DFT results

With DFT (r2SCAN), we obtain for Mn₂FeCoNi₂ (P3m1, #156) (+1.5% [112̄0]/[11̄00] shear strain) a magnetic moment of 2.25 μB per atom.
With r2SCANh, we obtain for SiHBr₃ (P6₃, #173) (P = 2 GPa) a calculated smallest direct gap of 5.867 eV.
With hybrid DFT (HSE06), we obtain for InGa₄AlN₆ (Pmm2, #25) a calculated smallest direct gap of 2.591 eV and a median energy of the optical transitions of 9.039 eV.
With r2SCAN+rVV10, we obtain for TiSeTe (P3m1) a volume of 24.9 Å³ per atom.
With HSE06+D3, we obtain for Si₂HCl₅ (P2₁/c, #14) (remark: doubtful: the result may have an error that comes from the set-up or the analysis) a mean distance from the Si site to its first shell of neighbours of 1.752 Å.
With DFT (r2SCAN), we obtain for W2RuPt (P4/mmm) (on the lattice of W2RuNi) a mean distance to the nearest neighbour of 2.700 Å and a mean distance from the Pt site to its 12 nearest neighbours of 2.702 Å.
With PET-OMat-S (machine-learned potential), we obtain for Y3Lu3Zn2N2 (R-3m) a volume of 20.9 Å³ per atom.
With DFT (PBEsol), we obtain for Ni₁₂AlP₃ (P4/mmm, #123) (remark: without LO-TO splitting) a highest zone-center phonon of 343 cm⁻¹.